DFT results

We ran rev-vdW-DF2 on the band of the rock of CH3 bonded to Si (the highest in wavenumber of 3 such; 3 modes per cell) at the reacting site after the step N-H* + SiMe3Cl → N-SiMe3* + HCl on (0001) surface of β-Si3N4 bearing 6.0 NH2 and 6.0 NH per square nanometer (in-plane cell area of 1.5 nm²) (remark: not checked against measurements; the product may have lower forms) and found that its infrared band strength per cell for out-of-plane polarisation is 22 km/mol. When the band of the bend of OH bonded to Hf and Si (one mode per cell) at the reacting site before the step O-H* + O-HfCl3* → (O)2HfCl2* + HCl (earlier: HfCl4 binds at O-H and loses Cl as HCl) on a-SiO2 surface at a coverage of 4.1 OH/nm² (in-plane cell area of 1.5 nm²) is calculated with DFT (PBEsol) (remark: not checked against measurements; one small patch, and a learned potential made the glass), the infrared band strength per cell for out-of-plane polarisation is 89 km/mol. When the band of the antisymmetric deformation of CH3 bonded to N (12 modes per cell) at the reacting site after the step Ge-H* + Hf(NMe2)4 → Ge-Hf(NMe2)3* + HNMe2 on 2×1-reconstructed (100) face of germanium with one hydrogen atom chemisorbed on every dimer atom (in-plane cell area of 1.3 nm²) is calculated with DFT (PBEsol) (remark: not checked against measurements; the product may have lower forms), the infrared band strength per cell for out-of-plane polarisation is 24 km/mol. We ran DFT (PBEsol) on the band of the wag of SbH2 bonded to Si (one mode per cell) at the reacting site after the step SbH3(g) → SbH2* + H* (at the two atoms of one dimer (bare Si and bare Si)) on (2×1) reconstruction of clean Si(001) (in-plane cell area of 2.4 nm²) (remark: not checked against measurements; the product may have lower forms; rough, from few k-points) and found that its IIR per cell (in-plane, x + y) is 36 km/mol. When the band of the bend of OH bonded to two Hf (the higher in wavenumber of 2 such; one mode per cell) at the reacting site before the step OH* + aniline → NHPh* + H2O on hydroxylated monoclinic HfO2(-111), with 2.3 terminal OH and 2.3 bridging OH per nm² (1.3 nm² cell) is calculated with r²SCAN+rVV10 (remark: not checked against measurements), the infrared band strength per cell for out-of-plane polarisation is 0.4 km/mol. We ran DFT (PBEsol) on the band of the bend of NH bonded to three Al (the lower in wavenumber of 2 such; one mode per cell) at the reacting site before the step N-H* + Hf(NEtMe)4 → N-Hf(NEtMe)3* + HNEtMe on AlN(10-10) surface with each top-layer Al capped by one NH2 and each top-layer N by one H (in-plane cell area of 0.9 nm²) (remark: not checked against measurements) and found that its infrared band strength per cell for out-of-plane polarisation is 0.1 km/mol. When the band of the Si-O stretch of O bonded to two Al and Si (mixed with the skeletal bend at Si bonded to three C and O; one mode per cell) at the reacting site after the step O-H* + SiMe3(NMe2) → O-SiMe3* + HNMe2 on hydroxylated α-Al2O3(0001), with 15.3 bridging OH per nm² (1.4 nm² cell) is calculated with DFT (PBEsol) (remark: not checked against measurements; the product may have lower forms; rough, from few k-points), the IIR per cell (in-plane, x + y) is 20 km/mol.